r²SCAN run on Ti2RuGe2 [P4/mbm, No. 127] finished: absolute value of the nuclear quadrupole coupling constant of ruthenium = 22.7 MHz, frequency of the uppermost Ru NQR line = 6.81 MHz, EFG V_zz (Ge) = 7.68 ×10²¹ V/m², (V_xx − V_yy)/V_zz at the Ge site = 0.21, absolute value of the nuclear quadrupole coupling constant of germanium = 36.4 MHz, frequency of the uppermost Ge NQR line = 6.04 MHz
r²SCAN+U run on CoTi2O5 [Cmcm, No. 63] finished: elastic tensor component C44 = 69.6 GPa, elastic tensor component C55 = 69.3 GPa, elastic tensor component C66 = 53.2 GPa
r²SCAN run on IrPdAl2 [Fm-3m] finished: nearest-neighbour Ir–Al distance = 2.62 Å, nearest-neighbour Pd–Al distance = 2.62 Å
r²SCAN run on AgSiF5 [C2/c, No. 15] finished: B/G = 3.93, compressional wave velocity = 3.79 km s⁻¹, transverse sound velocity = 1.65 km s⁻¹, average sound speed v_avg = 1.87 km s⁻¹, Debye temperature (Θ_D) = 231 K, theoretical minimum κ_L = 0.68 W/(m·K)
r²SCAN run on CrMnCoSi [F-43m] finished: absorption cross section per unit volume of a small sphere in water from 400 to 700 nm = 8.3 μm²/μm³, absorption cross section per unit volume of a small sphere in water from 700 to 1350 nm = 3.2 μm²/μm³
r²SCAN+rVV10 run on La6AgTe5 [C2/m, No. 12] finished: ⟨V_Bader⟩(Ag) = 39.1 Å³, ⟨V_Bader⟩(La) = 24.9 Å³, ⟨V_Bader⟩(Te) = 42.2 Å³
r²SCAN run on Fe6NiPt [Cmmm, No. 65] finished: wavelength at the reflectance minimum = 410 nm, reflectivity at the dip = 51 %
r²SCAN+U+rVV10 run on RbIn2CrBr6 [P21/c, No. 14] finished: Cr atomic magnetic moment μ(Cr) = 2.92 Bohr magnetons